First-principles data

According to r2SCAN+rVV10, an unsupported 8-cation-layer (011) slab cleaved from ferroelectric o-Hf$_{0.5}$Zr$_{0.5}$O$_{2}$ (Pca21) (2 F in place of one O at a substitution density of 1 per 37 Å² on each surface, polar axis [001], Hf and Zr occupying alternate planes, face polarity assigned from the original cut) (remark: not checked against measurements; the film left that phase as it relaxed, and what it became depends on the search) has a mean cation Bader charge in cation layer 1 (counted from the polarization's positive face) of 2.64 e, a mean cation Bader charge in cation layer 2 (counted from the polarization's positive face) of 2.68 e, a mean cation Bader charge in cation layer 3 (counted from the polarization's positive face) of 2.66 e, a mean cation Bader charge in cation layer 4 (counted from the polarization's positive face) of 2.67 e, a mean cation Bader charge in cation layer 5 (counted from the polarization's positive face) of 2.68 e and a mean cation Bader charge in cation layer 6 (counted from the polarization's positive face) of 2.67 e.
According to r2SCAN+rVV10, an unsupported 5-cation-layer (011) slab cleaved from ferroelectric o-ZrO$_{2}$ (Pca21) (uncapped clean surfaces, c-axis polar) (remark: not checked against measurements; it may have no barrier to the lower form; only metastable) has a mean cation Bader charge in cation layer 1 (counted from the polarization's positive face) of 2.59 e, a mean cation Bader charge in cation layer 2 (counted from the polarization's positive face) of 2.67 e, a mean cation Bader charge in cation layer 3 (counted from the polarization's positive face) of 2.66 e, a mean cation Bader charge in cation layer 4 (counted from the polarization's positive face) of 2.66 e and a mean cation Bader charge in cation layer 5 (counted from the polarization's positive face) of 2.62 e.
According to r2SCAN+rVV10, a free-standing (001) film of 6 cation layers cut from monoclinic (P21/c) HfO2 (with 2 HF taken up on each face per 26 Å² cell) (remark: not checked against measurements; sensitive to the arrangement of H) has a mean cation Bader charge in cation layer 1 (counted from the face with the higher vacuum level) of 2.70 e, a mean cation Bader charge in cation layer 2 (counted from the face with the higher vacuum level) of 2.65 e, a mean cation Bader charge in cation layer 3 (counted from the face with the higher vacuum level) of 2.65 e, a mean cation Bader charge in cation layer 4 (counted from the face with the higher vacuum level) of 2.65 e, a mean cation Bader charge in cation layer 5 (counted from the face with the higher vacuum level) of 2.65 e and a mean cation Bader charge in cation layer 6 (counted from the face with the higher vacuum level) of 2.71 e.